crystal	case	functional	remark	energy of a triplet state above the singlet [eV]
freestanding GaN thin film with (0001) orientation and 6 cation layers derived from the wurtzite structure (P63mc)	2×2 cell, with 1 × (N³⁻ added on the positive face and N³⁻ taken off on the negative face) per 35 Å² cell	r2SCAN+rVV10	not checked against measurements; unsure, as the film's gap is nearly or fully closed in r2SCAN+rVV10; rough	0.8
vacuum-separated Hf0.5Zr0.5O2 (011) slab containing 8 cation planes and constructed from the non-centrosymmetric orthorhombic structure (space group Pca2_1)	polar axis c, Hf and Zr in alternate planes, with 1 × (O added as a peroxide) on each face per 37 Å² cell, faces named by its polarization as cut	r2SCAN+rVV10	not checked against measurements; the film left that phase as it relaxed, and what it became depends on the search; rough	3.7